Computed values

ωB97M-V//ωB97X-D3(BJ) run on gas-phase dissociation MoCp2H2 → MoCpH2 + Cp (remark: not checked against measurements) finished: bond dissociation energy at 0 K = 4.89 eV
r²SCAN-D4//ωB97X-D3(BJ) run on the gas-phase dissociation SiCl4 → SiCl3 + Cl (remark: not checked against measurements) finished: bond dissociation energy at 0 K = 4.53 eV
PBE0-D3(BJ)//ωB97X-D3(BJ) run on cleavage of the SiHI–F bond in gas-phase SiHFI (remark: not checked against measurements) finished: bond dissociation energy at 0 K = 5.05 eV
r²SCAN-D4//ωB97X-D3(BJ) run on the gas-phase dissociation IrCp(C2Me2)(CO) → IrCp(C2Me2) + CO, C2Me2: 2-butyne (remark: not checked against measurements) finished: bond dissociation energy at 0 K = 1.40 eV
CCSD(T)//ωB97X-D3(BJ) run on the gas-phase dissociation TiHF3 → TiF3 + H (remark: not checked against measurements) finished: bond dissociation energy at 0 K = 2.41 eV
PBE0-D3(BJ)//ωB97X-D3(BJ) run on gas-phase dissociation WO2(OiPr)2 → WO(OiPr)2 + O (remark: not checked against measurements) finished: bond dissociation energy at 0 K = 6.96 eV
PBE0-D3(BJ)//ωB97X-D3(BJ) run on the gas-phase dissociation SiMe3(StBu) → SiMe3 + StBu (remark: not checked against measurements) finished: bond dissociation energy at 0 K = 3.72 eV
B2GP-PLYP-D3(BJ)//ωB97X-D3(BJ) run on the gas-phase dissociation IrBr4 → IrBr3 + Br (remark: not checked against measurements; a ground state's spin is unsure) finished: bond dissociation energy at 0 K = 2.03 eV
PBE0-D3(BJ)//ωB97X-D3(BJ) run on gas-phase dissociation Mo(EtCp)2H2 → Mo(EtCp)H2 + EtCp (remark: not checked against measurements) finished: bond dissociation energy at 0 K = 4.85 eV
B2GP-PLYP-D3(BJ)//ωB97X-D3(BJ) run on gas-phase dissociation GaCl(NMe2) → Ga(NMe2) + Cl (remark: not checked against measurements) finished: bond dissociation energy at 0 K = 2.46 eV
PBE0-D3(BJ)//ωB97X-D3(BJ) run on the gas-phase dissociation PMe2(NCO) → PMe(NCO) + CH3 (remark: not checked against measurements) finished: bond dissociation energy at 0 K = 2.93 eV
PBE0-D3(BJ)//ωB97X-D3(BJ) run on gas-phase dissociation Ir(acac) → Ir + acac, acac: acetylacetonato (remark: not checked against measurements; includes a large, rough spin-orbit shift) finished: bond dissociation energy at 0 K = 3.14 eV